Computed values

We ran transition-state theory on optB88-vdW//r2SCAN+rVV10 on the reaction Hf(MeCp)2Me(OMe) → C14H19HfO* + H* (by C-H scission; Hf(MeCp)2Me(OMe) = methoxo(methyl)bis(methylcyclopentadienyl)hafnium) on bare ruthenium(0001) (1.01 nm² periodic slab, gas held at 10 Pa) (remark: r2SCAN+rVV10 missed its lab check on sticking probabilities; crowded by its periodic images; other bonds change too; the adsorbed molecule has a nearly broken bond) and found that its kB T² d ln k/dT for the reaction from the adsorbed state at 250 °C is 0.09 eV and its log10(k/s⁻¹) from the adsorbed state at 250 °C is 12.3.